Calculated properties

r2SCAN meta-GGA run on CsCl-type SrTe [Pm-3m] finished: electron effective mass = 0.37 m_e
GLLB-SC run on Ca2Li2STeF2 [P4mm] finished: electron effective mass = 0.47 m_e
HSEsol run on SnRb2Br2I2 [I4/mmm, no. 139], in the unit cell of Rb2GeBr2I2 finished: electron effective mass = 0.12 m_e
TASK run on CuBaPSe4 [I-4, no. 82] finished: electron effective mass = 2.00 m_e
r2SCAN meta-GGA run on BAlN2 [Pca2_1, no. 29], +3% (001) biaxial strain finished: electron effective mass = 0.68 m_e
r2SCAN meta-GGA run on Zn2AlSbO6 [R3, no. 146] finished: electron effective mass = 0.28 m_e
HISS run on alpha-WLa2O6, -2.25% (001) biaxial strain finished: electron effective mass = 1.39 m_e
HSE06 hybrid DFT run on TiK2PoO6 [Fm-3m, no. 225] finished: electron effective mass = 0.34 m_e
HSE12s run on hexagonal ZnTe [P6_3mc, no. 186], under uniaxial strain of -1% in the [11-20] direction finished: electron effective mass = 0.12 m_e [experimental value: unstrained ZnTe (cubic, F-43m): electron mass = 0.122 m_e]
r2SCAN meta-GGA run on W2ZnY2Pb2O12 [R-3, no. 148], +0.5% (0001) biaxial strain finished: electron effective mass = 1.84 m_e
HSE06 hybrid DFT run on Al7P4Sb3 [R3, no. 146], ε_biax = -3% in the (11-20) plane, all other strains zero finished: electron effective mass = 0.30 m_e
r2SCAN meta-GGA run on hafnium titanium oxide HfTiO4 [P-42_1m, no. 113] (remark: doubtful) finished: electron effective mass = 3.90 m_e
DFT-LDA run on GaInSTe [R3m, no. 160] finished: electron effective mass = 0.12 m_e
MGGAC run on AlScAgLiS4 [I-4, no. 82] finished: electron effective mass = 1.02 m_e
GGA-PBEsol run on Bi2Sr2O2Se3 [C2/m, no. 12], -3% (001) biaxial strain finished: electron effective mass = 0.42 m_e
BLYP run on indium sulfide InS [Pnnm, no. 58], +3% [010]/[001] shear strain finished: electron effective mass = 0.34 m_e [experimental value: unstrained InS (orthorhombic, Pnnm): electron mass = 0.4 m_e]
HSE06 hybrid DFT run on rubidium sodium copper phosphide RbNaCuP [P2_1/m, no. 11] finished: electron effective mass = 0.29 m_e
r2SCAN meta-GGA run on Ga2Zn3CdAg2S8 [P1, no. 1], at 6 GPa finished: electron effective mass = 0.20 m_e
mTASK run on cesium rubidium nickel hydride CsRbNiH4 [I-4m2, no. 119], in the unit cell of CsRbPdH4 finished: electron effective mass = 2.31 m_e
GGA-PBEsol run on Ag6AsPS6 [R3, no. 146], at 1 GPa finished: electron effective mass = 0.46 m_e
r2SCAN meta-GGA run on Cd5Mg2STe6 [Cm, no. 8] finished: electron effective mass = 0.14 m_e
HSE06+D3 run on ZrSe2O6 [P-3m1, no. 164], -1.5% (0001) biaxial strain (remark: doubtful: it relaxed to a cell whose proportions differ from the given one's by over 8%) finished: electron effective mass = 0.82 m_e
HSE06+D3(BJ) run on Ga6Te2Se3S [P3m1, no. 156] (remark: doubtful) finished: electron effective mass = 0.16 m_e
r2SCAN+rVV10 run on C3H6O [P21/c], at 1.5 GPa finished: electron effective mass = 2.85 m_e